Computed values

## a-Te0.62Sb0.16Ge0.15Se0.07
r2SCAN+rVV10 results
remark: a learned potential made the glass
mass density: 5.604 g cm⁻³
Young's modulus: 21.5 GPa
mean coordination: 2.61
mean bond length: 2.762 angstrom
E_form: 0.0169 eV per atom

## a-Se0.41Ge0.34Te0.25
r2SCAN+rVV10 results
remark: a learned potential made the glass
mass density: 4.762 g cm⁻³
Young's modulus: 20.5 GPa
mean coordination: 2.70
mean bond length: 2.492 angstrom
E_form: -0.0967 eV per atom

## a-As0.49Te0.4Se0.11
r2SCAN+rVV10 results
remark: a learned potential made the glass
mass density: 5.195 g cm⁻³
Young's modulus: 21.3 GPa
mean coordination: 2.53
mean bond length: 2.590 angstrom
E_form: 0.0953 eV per atom

## a-Ta0.62Al0.21Nb0.17O2.29
r2SCAN+rVV10 results
remark: a learned potential made the glass
mass density: 6.226 g cm⁻³
Young's modulus: 88.7 GPa
mean coordination of the cations: 5.32
mean bond length: 1.923 angstrom
E_form: -3.02 eV per atom

## amorphous Sn73In16Ga11 oxide
r2SCAN+rVV10 results
remark: a learned potential made the glass
mass density: 6.449 g cm⁻³
Young's modulus: 121 GPa
mean coordination of the cations: 5.69
mean bond length: 2.065 angstrom
E_form: -1.77 eV per atom

## a-Al0.51Y0.31Hf0.18O1.59
r2SCAN+rVV10 results
remark: a learned potential made the glass
mass density: 5.167 g cm⁻³
Young's modulus: 132 GPa
mean coordination of the cations: 5.46
mean bond length: 2.059 angstrom
E_form: -3.52 eV per atom

## a-Te0.75Se0.17Sb0.08
r2SCAN+rVV10 results
remark: a learned potential made the glass
mass density: 5.569 g cm⁻³
Young's modulus: 18.6 GPa
mean coordination: 2.30
mean bond length: 2.778 angstrom
E_form: 0.0725 eV per atom

## amorphous Fe0.72Nb0.16P0.12 alloy
r2SCAN meta-GGA results
remark: a learned potential made the glass
mass density: 7.600 g cm⁻³
mean coordination: 12.4
mean bond length: 2.641 angstrom
E_form: -0.0561 eV per atom